DFT results

According to DFT (r2SCAN), a neutral Ge interstitial in Y4FeGe8 in Pmm2 (26-atom cell, from the pure elements) has a defect formation energy of 0.78 eV.
According to hybrid DFT (HSE06), ZrO₂ (zirconium oxide) in C2/m has a density of 4.624 g/cm³, a mean distance to the nearest neighbour of 2.002 Å, a lattice constant a of 13.24 Å, a lattice constant b of 3.978 Å, a lattice constant c of 7.034 Å and a β of the conventional cell of 107.1 °. As measured, ZrO2 (phase not stated) has a density of 5.75 g/cm³ (ceramic, listed as bulk density).
At the DFT (r2SCAN) level, the (100) surface of hafnium titanium oxide (HfTi₂O) in Cmmm (11.4 Å thick) shows a surface energy of 2.02 J/m2.
According to MGGAC, a (100)-oriented ordered Hf₀.₅Zr₀.₅Ga surface in I4̄m2 (9.6 Å thick) has a density of states within about 0.2 eV of the Fermi level of 0.691 states/eV per atom.
At the BEEF-vdW level, HfZrTiS₃Se₃ in Cm shows an energy of formation of -1.39 eV/atom.
According to hybrid DFT (HSE06), Sr₂Ca₃IrPd intermetallic in P1̄ has a calculated band gap of 0.00 eV.
According to SevenNet-0 (machine-learned potential), niobium nickel arsenide (Nb₂NiAs) in P2₁/m has a volume of 15.5 Å³/atom.
At the DFT (PBEsol) level, the (010) surface of TiNi₅ intermetallic in Cmmm (15.8 Å thick) shows a work function of 4.70 eV.
At the DFT (r2SCAN) level, the (010) surface of manganese bismuth oxide (MnBiO₄) in Cmmm (13.5 Å thick) shows a net moment of 0.50 μB/atom.
According to hybrid DFT (HSE06), CaMg5Se6 in C2/m has a shortest distance between two atoms of 2.665 Å.
According to vdW-DF3-opt2, a (100)-oriented MgPb₂SSe₂ surface in Imm2 (10.2 Å thick) has an ionization energy of 4.36 eV.
According to SOGGA, ordered ZrSi₀.₅Ge₀.₅O₄ in I4̄m2 has a bulk modulus of 214 GPa.